Computed values

MoNbTaP₃ (space group Amm2), (010) surface plane, slab thickness = 9.8 Å
functional: r2SCAN meta-GGA
remark: doubtful: the cells may differ in a second way, such as a distortion that only some of them made, so their differences needn't come from the stated change
surface energy per unit area: 2.53 J m-2

NbHf₂VC₄ (space group C2/m), (010) surface plane, slab thickness = 6.3 Å
functional: HSEsol
remark: doubtful: it includes the strain energy of another functional's geometry
surface energy per unit area: 3.51 J m-2

ZnCu₂Br₄ (space group I4̄2m), (101) surface plane, slab thickness = 5.0 Å
functional: DFT (PBEsol)
surface energy per unit area: 0.12 J m-2

Nb8Ni (space group I4/mmm), (110) surface, 13.5 Å film
functional: PET-OMat-S (machine-learned potential)
surface energy per unit area: 2.25 J m-2

cubic FeAgCs₂Cl₆, (110) surface plane, slab thickness = 7.1 Å
functional: r2SCAN meta-GGA
remark: not the ground state
surface energy per unit area: 0.23 J m-2

BaGeAs₂ (space group I4̄2d), (110) surface plane, slab thickness = 15.8 Å
functional: GAM
remark: doubtful: it includes the strain energy of another functional's geometry
surface energy per unit area: 0.25 J m-2

ZnAgY₄ (space group P4/mmm), (110) surface plane, slab thickness = 10.0 Å
functional: r2SCAN+D3(BJ)-ATM
surface energy per unit area: 1.11 J m-2

GaSc (space group Cmcm), (100) surface plane, slab thickness = 15.8 Å
functional: HSE06 hybrid DFT
remark: doubtful: it includes the strain energy of another functional's geometry
surface energy per unit area: 1.65 J m-2

Ru₃Sc₄Si (space group P4/mmm), (110) surface plane, slab thickness = 4.6 Å
functional: DFT (PBEsol)
surface energy per unit area: 1.88 J m-2

Ga₂Ni₂Ca (space group I4/mmm), (100) surface plane, slab thickness = 6.1 Å
functional: MACE-MPA-0 (machine-learned potential)
surface energy per unit area: 0.99 J m-2

Cu₄Ag₅ (space group Fmm2), (100) surface plane, slab thickness = 7.8 Å
functional: EAM (force field)
surface energy per unit area: 1.05 J m-2

NiIrY₂ (space group P2₁/m), (010) surface plane, slab thickness = 8.1 Å
functional: r2SCAN meta-GGA
surface energy per unit area: 1.51 J m-2